Q: What does r2SCAN+rVV10 give for the etch step (*Si)3Si• + HCl(g) → (*Si)3SiCl + H(g) (the dangling bond taking Cl from HCl) on Si(111) with one F on each top Si atom (A = 1.15 nm² per surface cell)?
A: The zero-point correction to the activation barrier (from the adsorbed state) is -0.15 eV, the zero-point correction to the transition-state energy (relative to the separated reactants) is -0.12 eV, the zero-point correction to the adsorption energy before reaction is 0.03 eV and the zero-point correction to the reaction energy (from the separated reactants to the separated products) is -0.14 eV.

Task: estimate the transition-state theory on r2SCAN+rVV10 result for a single Mo adatom on W(110) with In in a quarter of its top layer (remark: not checked against measurements; the added element's arrangement is assumed; the prefactor is assumed, and may be tenfold off).
Answer: rate per path of exchange with a surface atom (25 °C) 1.1e-29 s⁻¹, rate per path of exchange with a surface atom (100 °C) 3.1e-21 s⁻¹, rate per path of exchange with a surface atom (250 °C) 1.3e-11 s⁻¹ and rate per path of exchange with a surface atom (400 °C) 2.9e-06 s⁻¹

Task: estimate the PBE0-D3(BJ)//ωB97X-D3(BJ) result for the dissociative attachment process e + CF<sub>3</sub>Br → Br⁻ + CF<sub>3</sub> in the gas phase (remark: not checked against measurements).
Answer: thermochemical threshold energy at 0 K -0.35 eV

Q: What does PBE0-D3(BJ) give for the gas-phase reaction SnHCl3 → SnCl3 + H?
A: The bond dissociation enthalpy at 298 K is 277.4 kJ/mol and the reaction entropy at 298 K and 1 bar is 119 J/(mol K).